PBEsol+U predicts that La1 O6 V2 [C2/m] ((010) biaxial strain, ε = +3%) has a net magnetic moment of 0.11 μB per atom. PBEsol predicts that Sr2RuZnO6 [C2/m] has a net magnetic moment of 0.20 μB per atom. LDA predicts that Cr1 Rh3 [Pm-3m] has a net magnetic moment of 0.27 μB per atom. r2SCAN+rVV10 predicts that alpha-nickel molybdate ((100) biaxial strain, ε = +1.6%) has a net magnetic moment of 0.33 μB per atom. HSE06 gives Fe5 Ga4 Mn1 [P4/mmm] (remark: doubtful: the cell isn't fully relaxed) a net magnetic moment of 1.83 μB per atom. r2SCAN+rVV10 predicts that Ga2 Mn1 O8 Sb1 [Cmmm] (at a pressure of 10 GPa) has a net magnetic moment of 0.17 μB per atom. HSE06 gives Co2Pt2NiAl5 [Amm2] (-1.2% uniaxial strain along [010]) a net magnetic moment of 0.27 μB per atom. HSE06 predicts that KMnCl3 [Pm-3m] (at 4 GPa) has a net magnetic moment of 0.00 μB per atom. BLYP predicts that Ti2W2AgCu5 [P4mm] has a net magnetic moment of 0.00 μB per atom. rev-vdW-DF2+U+SOC gives CaCr2S4 [P2/m] (spins up-up-down) a net magnetic moment of 0.29 μB per atom. LDA gives Fe1 Pt3 [I4/mmm] (ε_biax = +1.5% in the (001) plane, all other strains zero) a net magnetic moment of 0.91 μB per atom. In experiments on unstrained Fe1 Pt3 (disordered fcc, Fm-3m), the saturation moment per atom is 1 μB (disordered by cold working, low temperature). PBEsol+SOC predicts that S2 Se4 Te2 V1 W3 [P3m1] has a net magnetic moment of 0.07 μB per atom. PBEsol+SOC gives Co4 Ga1 Hf3 [P4/mmm] a net magnetic moment of 0.18 μB per atom. PBEsol predicts that Mg1 Mn1 Se2 [P-4m2] (at a pressure of 6 GPa) has a net magnetic moment of 1.25 μB per atom. r²SCAN predicts that Pd8Mn [I4/mmm] (spins alternating (101) planes) has a net magnetic moment of 0.00 μB per atom. HSE06 predicts that Cs1 Gd1 Se2 [P63/mmc] (at the lattice parameters of CsGdS2) has a net magnetic moment of 1.75 μB per atom.